Calculated properties

r2SCAN+rVV10 predicts that tetragonal Hg₂CdSe [P4/mmm, #123] has a solar absorptivity of a planar surface of 46 %, a −ε_1/ε_2 at 633 nm of 0.50 and a 633 nm reflectivity of 57 %.
r²SCAN gives tetragonal BaCaNi₄P₄ [P4/mmm, #123] a solar absorptivity of a planar surface of 44 %, a −ε_1/ε_2 at 800 nm of 1.01, a 800 nm reflectivity of 63 %, a visible light transmittance of a film 10 nm thick of 42 % and a polarization-dependent reflectance difference (800 nm) of 19 points.
r²SCAN gives hexagonal Mg₆IrAl₂ [P6̄2m, #189] a solar absorptivity of a planar surface of 26 %, a −ε_1/ε_2 at 532 nm of 0.63, a 532 nm reflectivity of 67 % and a visible light transmittance of a film 10 nm thick of 19 %.
r²SCAN gives orthorhombic CaNiCd₂ [Cmcm, #63] a solar absorptivity of a planar surface of 34 %, a −ε_1/ε_2 at 633 nm of 0.51, a 633 nm reflectivity of 63 %, a visible light transmittance of a film 10 nm thick of 31 %, a polarization-dependent reflectance difference (633 nm) of 20 points and an ω_p,mid/ω_p,max (principal values) of 0.80.
r2SCAN+rVV10 gives orthorhombic Sr₂InN [Cmcm, #63] a solar absorptivity of a planar surface of 55 %, a −ε_1/ε_2 at 1064 nm of 0.00, a 1064 nm reflectivity of 50 %, a visible light transmittance of a film 10 nm thick of 42 %, a polarization-dependent reflectance difference (1064 nm) of 54 points and an ω_p,mid/ω_p,max (principal values) of 0.66.
r²SCAN gives tetragonal BaMg₂Ge₂ [I4/mmm, #139] a solar absorptivity of a planar surface of 54 %, a −ε_1/ε_2 at 633 nm of 0.00, a 633 nm reflectivity of 48 %, a visible light transmittance of a film 10 nm thick of 24 %, a polarization-dependent reflectance difference (633 nm) of 5 points and an ω_p,mid/ω_p,max (principal values) of 0.99.
r²SCAN predicts that hexagonal ThRu₃Si₂ [P6/mmm, #191] has a solar absorptivity of a planar surface of 41 %, a −ε_1/ε_2 at 633 nm of 0.00, a 633 nm reflectivity of 55 %, a visible light transmittance of a film 10 nm thick of 24 %, a polarization-dependent reflectance difference (633 nm) of 18 points and an average interband ε_2 from 800 to 2500 nm of 32.0.
r²SCAN predicts that SrPt2Al2 [P4/nmm] has a solar absorptivity of a planar surface of 31 %, a −ε_1/ε_2 at 633 nm of 0.84, a 633 nm reflectivity of 69 %, a visible light transmittance of a film 10 nm thick of 34 %, a polarization-dependent reflectance difference (633 nm) of 8 points and an average interband ε_2 from 800 to 2500 nm of 42.3.
r2SCAN+rVV10 gives LuCd2 [P6/mmm] a solar absorptivity of a planar surface of 37 %, a −ε_1/ε_2 at 633 nm of 0.70, a 633 nm reflectivity of 61 %, a visible light transmittance of a film 10 nm thick of 42 % and a polarization-dependent reflectance difference (633 nm) of 18 points.
r²SCAN gives CaMgIn6 [Fm-3m] a solar absorptivity of a planar surface of 13 %, a −ε_1/ε_2 at 633 nm of 2.54, a 633 nm reflectivity of 89 %, a visible light transmittance of a film 10 nm thick of 20 %, a polarization-dependent reflectance difference (633 nm) of 0 points and an average interband ε_2 from 800 to 2500 nm of 69.1.
r²SCAN predicts that Ta3Ru2Pt [Pmma] has a solar absorptivity of a planar surface of 41 %, a −ε_1/ε_2 at 250 nm of 0.19, a 250 nm reflectivity of 53 %, a visible light transmittance of a film 10 nm thick of 17 % and a polarization-dependent reflectance difference (250 nm) of 3 points.
r²SCAN gives rhombohedral Pd₅HgIn₄ [R3̄m, #166] a solar absorptivity of a planar surface of 28 %, a −ε_1/ε_2 at 800 nm of 5.66, a 800 nm reflectivity of 92 % and a visible light transmittance of a film 10 nm thick of 54 %.
r²SCAN predicts that cubic PdHg₄ [Im3̄m, #229] has a solar absorptivity of a planar surface of 34 %, a −ε_1/ε_2 at 800 nm of 0.86, a 800 nm reflectivity of 75 % and a visible light transmittance of a film 10 nm thick of 38 %.
r2SCAN+rVV10 gives rhombohedral Ba₃Pt₂Sb₂ [R3̄m, #166] a solar absorptivity of a planar surface of 59 %, a −ε_1/ε_2 at 1064 nm of 0.00, a 1064 nm reflectivity of 50 %, a visible light transmittance of a film 10 nm thick of 55 %, a polarization-dependent reflectance difference (1064 nm) of 27 points and an ω_p,mid/ω_p,max (principal values) of 1.
r²SCAN gives tetragonal SrPd₂Ga₂ [I4/mmm, #139] a solar absorptivity of a planar surface of 29 %, a −ε_1/ε_2 at 633 nm of 1.10, a 633 nm reflectivity of 71 % and a visible light transmittance of a film 10 nm thick of 46 %.
r²SCAN gives hexagonal Ba₂CaGa₆ [P6/mmm, #191] a solar absorptivity of a planar surface of 52 %, a −ε_1/ε_2 at 555 nm of 0.00, a 555 nm reflectivity of 30 %, a visible light transmittance of a film 10 nm thick of 46 %, a polarization-dependent reflectance difference (555 nm) of 6 points and an ω_p,mid/ω_p,max (principal values) of 1.
r²SCAN gives Pd2GaSb [Pmn21] a solar absorptivity of a planar surface of 33 %, a −ε_1/ε_2 at 633 nm of 0.60, a 633 nm reflectivity of 68 %, a visible light transmittance of a film 10 nm thick of 23 %, a polarization-dependent reflectance difference (633 nm) of 11 points and an average interband ε_2 from 800 to 2500 nm of 52.6.
r²SCAN gives cubic CaIn₃ [Pm3̄m, #221] a solar absorptivity of a planar surface of 17 %, a −ε_1/ε_2 at 532 nm of 2.29, a 532 nm reflectivity of 85 %, a visible light transmittance of a film 10 nm thick of 23 % and a polarization-dependent reflectance difference (532 nm) of 0 points.
r²SCAN gives Ta2AlC MAX phase [P63/mmc] a solar absorptivity of a planar surface of 47 %, a −ε_1/ε_2 at 633 nm of 0.00, a 633 nm reflectivity of 48 %, a visible light transmittance of a film 10 nm thick of 30 % and a polarization-dependent reflectance difference (633 nm) of 3 points.
r2SCAN+rVV10 gives tetragonal Na₂Hg₃PbBi₄ [P4/mmm, #123] a solar absorptivity of a planar surface of 27 %, a −ε_1/ε_2 at 633 nm of 0.91, a 633 nm reflectivity of 69 %, a visible light transmittance of a film 10 nm thick of 24 %, a polarization-dependent reflectance difference (633 nm) of 34 points and an ω_p,mid/ω_p,max (principal values) of 1.
r²SCAN gives ScPtZn [Pnma] a solar absorptivity of a planar surface of 39 %, a −ε_1/ε_2 at 633 nm of 0.02 and a 633 nm reflectivity of 55 %.
r²SCAN gives Ba2Ca2Hg [I4/mmm] a solar absorptivity of a planar surface of 35 %, a −ε_1/ε_2 at 555 nm of 0.86, a 555 nm reflectivity of 55 %, a visible light transmittance of a film 10 nm thick of 55 %, a polarization-dependent reflectance difference (555 nm) of 12 points and an ω_p,mid/ω_p,max (principal values) of 1.
r²SCAN gives MoReB [Fmmm] a solar absorptivity of a planar surface of 36 %, a −ε_1/ε_2 at 250 nm of 0.12, a 250 nm reflectivity of 51 %, a visible light transmittance of a film 10 nm thick of 15 %, a polarization-dependent reflectance difference (250 nm) of 6 points and an ω_p,mid/ω_p,max (principal values) of 0.70.
r2SCAN+rVV10 gives tetragonal ThSbSe [P4/nmm, #129] a solar absorptivity of a planar surface of 52 %, a −ε_1/ε_2 at 1064 nm of 0.77, a 1064 nm reflectivity of 63 %, a visible light transmittance of a film 10 nm thick of 51 %, a polarization-dependent reflectance difference (1064 nm) of 44 points and an ω_p,mid/ω_p,max (principal values) of 1.